Computed values

- trigonal HgCd2Mg3Se6 in P3m1, No. 156, at 4 GPa: r²SCAN hole effective mass m_h* harmonically averaged over directions 0.387 m_0
- orthorhombic MgSn2O3 in Pmn2_1, No. 31, +2% equibiaxial strain in (001): GGA-PBEsol hole effective mass m_h* harmonically averaged over directions 0.545 m_0, median energy of optical excitations 3.561 eV, ΔE vs. the undeformed cell 2.214 meV/atom, direction-averaged in-plane stress σ_ip (positive for tension) 1.020 GPa
- Ge2Bi2S5, freestanding sheet, using the Ge2Bi2Se5 cell parameters: TASK hole effective mass m_h* harmonically averaged over directions 1.875 m_0
- tetragonal C5H12Se4 in I-4, No. 82: HSE (remark: doubtful) hole effective mass m_h* harmonically averaged over directions 4.032 m_0
- monoclinic C8H6S2 in P2_1/c, No. 14, uniaxial [001] strain of -0.75%: PBEsol+D3(BJ) hole effective mass m_h* harmonically averaged over directions 5.259 m_0
- C8H7BrO2 in P-1, +1% biaxial strain in the (001) plane: rVV10 (remark: doubtful) hole effective mass m_h* harmonically averaged over directions 3.086 m_0
- Ga4Al4Te3SeS4 in P3m1, -3% uniaxial strain along [11-20]: HSE06+D3 (remark: doubtful) hole effective mass m_h* harmonically averaged over directions 0.276 m_0
- monoclinic Li4CaAs2 in C2/m, No. 12, using the CaLi4P2 cell parameters: r²SCAN hole effective mass m_h* harmonically averaged over directions 0.373 m_0
- Sn3Pb3Se2Te4 in Cm: rev-vdW-DF2 (remark: doubtful: the gap is so narrow that the bands may be inverted) hole effective mass m_h* harmonically averaged over directions 0.075 m_0
- beta-Ga2Se3 in Cc, +1.8% shear strain between [100] and [010]: GGA-PBEsol hole effective mass m_h* harmonically averaged over directions 0.280 m_0, ΔE vs. the undeformed cell 0.617 meV/atom, shearing stress 0.449 GPa
- monoclinic C8H4As2 in P2_1/c, No. 14: r2SCAN+D3(BJ) hole effective mass m_h* harmonically averaged over directions 1.312 m_0
- MgZn3O4 in Cm: LDA hole effective mass m_h* harmonically averaged over directions 0.664 m_0
- trigonal GaIn7Se4S4 in P3m1, No. 156: rev-vdW-DF2 hole effective mass m_h* harmonically averaged over directions 0.189 m_0
- hexagonal HfLa2CaO6 in P-6m2, No. 187: rSCAN (remark: doubtful) hole effective mass m_h* harmonically averaged over directions 4.898 m_0
- tetragonal Nb2La2BaO9 in I4/mmm, No. 139: rMS-RPBEl hole effective mass m_h* harmonically averaged over directions 1.668 m_0
- trigonal Zn4CdMgSe6 in P3m1, No. 156, under uniaxial strain of -2.25% in the [1-100] direction, other dimensions fixed: GGA-PBEsol hole effective mass m_h* harmonically averaged over directions 0.355 m_0, ΔE vs. the undeformed cell 3.931 meV/atom, uniaxial tensile stress (negative in compression) -2.183 GPa
- rhombohedral KClF6 in R-3m, No. 166: BLYP+D3 hole effective mass m_h* harmonically averaged over directions 3.930 m_0, Voigt–Reuss–Hill shear modulus 16.30 GPa, VRH Young's modulus 43.07 GPa, elastic modulus C11 68.03 GPa, elastic modulus C12 30.85 GPa
- Xe in P63/mmc, at 4.5 GPa: r2SCAN+D3(BJ) hole effective mass m_h* harmonically averaged over directions 0.897 m_0
- tetragonal VNa2KO4 in I-42m, No. 121: GGA-PBEsol (remark: doubtful) hole effective mass m_h* harmonically averaged over directions 3.525 m_0
- Rb2SrCdSb2 in P-4m2: r2SCAN+D4+SOC (remark: doubtful) hole effective mass m_h* harmonically averaged over directions 0.683 m_0
- monoclinic Zr2HfS3Se3 in Cm, No. 8, under biaxial strain of +1.6% in the (001) plane, other dimensions fixed: rev-vdW-DF2 hole effective mass m_h* harmonically averaged over directions 0.689 m_0, ΔE vs. the undeformed cell 5.224 meV/atom, direction-averaged in-plane stress σ_ip (positive for tension) 2.243 GPa
- hexagonal silica in P6_322, No. 182: r²SCAN (remark: doubtful) hole effective mass m_h* harmonically averaged over directions 1.675 m_0
- monoclinic GeSi13 in Cm, No. 8, uniaxial [010] strain of +0.8%: r²SCAN hole effective mass m_h* harmonically averaged over directions 0.216 m_0, ΔE vs. the undeformed cell 0.688 meV/atom, uniaxial tensile stress (negative in compression) 1.364 GPa
- YAsO4 in P21/c: TASK hole effective mass m_h* harmonically averaged over directions 1.389 m_0
- LaHI2 in P63/mmc: rev-vdW-DF2+SOC hole effective mass m_h* harmonically averaged over directions 2.918 m_0
- tetragonal Cs2N3Cl in P4/mbm, No. 127: GGA-PBEsol (remark: doubtful) hole effective mass m_h* harmonically averaged over directions 2.640 m_0
- orthorhombic Cd5Mg2O7 in Imm2, No. 44: GGA-PBEsol (remark: doubtful: the gap is so narrow that the bands may be inverted) hole effective mass m_h* harmonically averaged over directions 0.375 m_0
- YScGa2O6 in P-3: mBEEF hole effective mass m_h* harmonically averaged over directions 1.807 m_0
- Al8As3Sb5 in R3m: r²SCAN hole effective mass m_h* harmonically averaged over directions 0.254 m_0
- cubic CdPb2SeO6 in Fm-3m, No. 225: r²SCAN (remark: doubtful) hole effective mass m_h* harmonically averaged over directions 1.728 m_0
- triclinic PdZr2S6 in P-1, No. 2: rev-vdW-DF2 hole effective mass m_h* harmonically averaged over directions 0.651 m_0
- tetragonal HfAlAgSe4 in I-4, No. 82: GGA-PBEsol (remark: doubtful) hole effective mass m_h* harmonically averaged over directions 1.242 m_0